Computed values

| compound | space group | system | method | remark | result |
|---|---|---|---|---|---|
| monoclinic sodium hydroxide(010) | P2₁/m, #11 | 5.1 Å film | r2SCAN | - | distance between the top and bottom atomic planes of the slab 4.558 angstrom; separation of the closest pair of atoms 0.960 angstrom |
| ZrGaH₃ (zirconium gallium hydride) | Cmcm, #63 | (001) surface plane, 10.9 Å film | PBEsol | doubtful: the cells may differ in a second way, such as a distortion that only some of them made, so their differences needn't come from the stated change | distance between the top and bottom atomic planes of the slab 10.19 angstrom; separation of the closest pair of atoms 1.864 angstrom |
| Na4H3F | P4/mmm | (110) surface, 4.8 Å film | PBE | - | distance between the top and bottom atomic planes of the slab 2.477 angstrom; separation of the closest pair of atoms 2.326 angstrom |
| fcc indium(110) | - | 11.8 Å film | PBE | - | distance between the top and bottom atomic planes of the slab 9.831 angstrom |
| HInO₂(100) | Pmn2₁, #31 | 6.7 Å film | r2SCAN | - | distance between the top and bottom atomic planes of the slab 5.386 angstrom; separation of the closest pair of atoms 1.017 angstrom |